Calculated properties

At the GFN1-xTB (tight binding) level, a neutral Ge vacancy (VGe) in GeSi₃ (R3̄) (32-atom cell) shows a density of electronic states g(E) within roughly 0.4 eV on either side of the Fermi level of 0.319 states/eV per atom. According to DFT (PBE), Sn₂Ge₂CSi₇ (Cm) has a density of electronic states g(E) within roughly 0.4 eV on either side of the Fermi level of 0.146 states/eV per atom. According to DFT (LDA), As substituting for Si (AsSi) in ThCo₂Si₂ (I4/mmm) (1 in 10) has a density of electronic states g(E) within roughly 0.4 eV on either side of the Fermi level of 0.807 states/eV per atom, a M_tot per cell of 5.029 Bohr magnetons and a largest local spin magnetic moment μ_spin of 0.533 Bohr magnetons. At the DFT (LDA) level, Ga3Te4 (I41/amd) shows a density of electronic states g(E) within roughly 0.4 eV on either side of the Fermi level of 0.296 states/eV per atom. At the r2SCAN+rVV10 level, neutral S on the Sn site (SSn) in HfSnTe₃S (Pm) (24-atom cell) (remark: doubtful: the average over energy may be far from the value at the Fermi level itself, and can even change the other way) shows a density of electronic states g(E) within roughly 0.4 eV on either side of the Fermi level of 0.234 states/eV per atom. At the DFT (PBE) level, CoCuAl3 (P3m1) shows a density of electronic states g(E) within roughly 0.4 eV on either side of the Fermi level of 0.315 states/eV per atom. According to DFT (PBEsol), Si substituting for As (SiAs) in ThCr2Si2-type BaRu₂As₂ (1 in 10) has a density of electronic states g(E) within roughly 0.4 eV on either side of the Fermi level of 0.404 states/eV per atom. At the rSCAN level, a two-dimensional crystal of NbSe₂ shows a density of electronic states g(E) within roughly 0.4 eV on either side of the Fermi level of 0.689 states/eV per atom. At the DFT (PBEsol) level, Br substituting for Te (BrTe) (next to 1 Ag, 1 Al and 2 Cd) in AgCd₂AlTe₄ (Pmm2) (1 in 16) shows a density of electronic states g(E) within roughly 0.4 eV on either side of the Fermi level of 0.093 states/eV per atom. At the DFT (PBEsol) level, W₄GeSi₇ (Amm2) shows a density of electronic states g(E) within roughly 0.4 eV on either side of the Fermi level of 0.160 states/eV per atom. According to DFT (PBE), a neutral N vacancy (site 1 of 2) in Ta6CN2 (P312) (27-atom cell) has a density of electronic states g(E) within roughly 0.4 eV on either side of the Fermi level of 0.443 states/eV per atom. At the DFT (PBEsol) level, the neutral N self-interstitial (Nᵢ) in TaNb₂N₃ (P6̄m2) (24-atom cell) (remark: doubtful) shows a density of electronic states g(E) within roughly 0.4 eV on either side of the Fermi level of 0.207 states/eV per atom. According to DFT (PBEsol), ZnFe₁₅ (Pm3̄m) has a density of electronic states g(E) within roughly 0.4 eV on either side of the Fermi level of 0.974 states/eV per atom, a spin polarization near EF of 19.41 % and a largest local spin magnetic moment μ_spin of 2.185 Bohr magnetons. At the DFT (r2SCAN) level, neutral Al on the Li site (AlLi) in LiPtAl₂ (Fm3̄m) (32-atom cell) shows a density of electronic states g(E) within roughly 0.4 eV on either side of the Fermi level of 0.190 states/eV per atom. At the DFT (PBE) level, Au substituting for Li (AuLi) (next to 5 As and 4 Fe) in Li₄Fe₄PAs₃ (Amm2) (12.5% Au) shows a density of electronic states g(E) within roughly 0.4 eV on either side of the Fermi level of 0.617 states/eV per atom. At the revPBE level, CeAuSn (P63mc) shows a density of electronic states g(E) within roughly 0.4 eV on either side of the Fermi level of 1.488 states/eV per atom, a spin polarization near EF of 82.39 % and a largest local spin magnetic moment μ_spin of 0.928 Bohr magnetons. At the DFT (PBEsol) level, a neutral N vacancy (VN) in Cu₂NF (P4̄m2) (32-atom cell) shows a density of electronic states g(E) within roughly 0.4 eV on either side of the Fermi level of 0.372 states/eV per atom. According to DFT (PBEsol), Br substituting for P (BrP) in Nb₂CP (P6₃/mmc) (1 in 8) has a density of electronic states g(E) within roughly 0.4 eV on either side of the Fermi level of 0.386 states/eV per atom. According to GFN1-xTB (tight binding), Ti₃Mo₂WSe₁₂ (P6̄2m) (remark: doubtful: it relaxed to a cell whose proportions differ from the given one's by over 8%) has a density of electronic states g(E) within roughly 0.4 eV on either side of the Fermi level of 0.571 states/eV per atom, a highest Γ-point phonon frequency of the simulation cell of 283.6 cm-1 and a mixing enthalpy with respect to P6̄m2 TiMoSe₄ and P6̄m2 TiWSe₄ of 0.642 meV atom⁻¹. According to PBE+D3(BJ), Sb substituting for Nb in NbWS2Se2 (P-6m2) (1 in 4) has a density of electronic states g(E) within roughly 0.4 eV on either side of the Fermi level of 0.238 states/eV per atom. At the DFT (PBE) level, LiAg₃ (P6₃/mmc) (under +3% of biaxial strain in the (0001) plane) shows a density of electronic states g(E) within roughly 0.4 eV on either side of the Fermi level of 0.294 states/eV per atom. According to DFT (PBE), a neutral Hf vacancy (VHf) (site 2 of 2) in Hf₃TiC₄ (C2/m) (32-atom cell) has a density of electronic states g(E) within roughly 0.4 eV on either side of the Fermi level of 0.274 states/eV per atom. According to DFT (LDA), Mg substituting for Ga (MgGa) (site 2 of 4) in Ga₄N₃P (P3m1) (1 in 16) has a density of electronic states g(E) within roughly 0.4 eV on either side of the Fermi level of 0.053 states/eV per atom. At the optB88-vdW level, WNbGeSi₃ (Pm) shows a density of electronic states g(E) within roughly 0.4 eV on either side of the Fermi level of 0.275 states/eV per atom.